Computed values

Formula & Symmetry & Theory & Result \\
\hline
C10H8Dy2N4O14S & C2/c & r²SCAN+rVV10 & effective mass of electrons 6.80 m0 \\
Sr2OSe & P21/c & r²SCAN+rVV10 shifted to the HSE06 gap & refractive index for 589 nm light polarised parallel to the a-axis 2.11; refractive index along c* at a wavelength of 589 nm 2.12; RI at 589 nm (along b) 2.12 \\
Hf2Ga2Al & C2/m & r²SCAN & colour parameter L* 76; a* value 1; CIELAB b* (+ yellow, − blue) 3; chroma in the CIE L*a*b* colour space 3 \\
V3CrIr6 & P21/m & r²SCAN & closest Cr–Ir contact distance 2.63 Å; closest V–Ir contact distance 2.63 Å; Ir–Ir nearest-neighbor distance 2.65 Å \\